First-principles data

At the r2SCAN+rVV10 level, Sc₄Au₃Al [R3̄m] shows a calculated density of 8.61 g/cm³, a crystal binding energy relative to isolated atoms of 4.76 eV/atom and a total DOS at the Fermi energy of 0.55 per eV per atom.